With r2SCAN meta-GGA, we obtain for Li4La3Ge4 (Immm) a perceptual lightness L* of 72, an a* value of 2, a CIELAB b* of -5 and a CIELAB chroma of 5.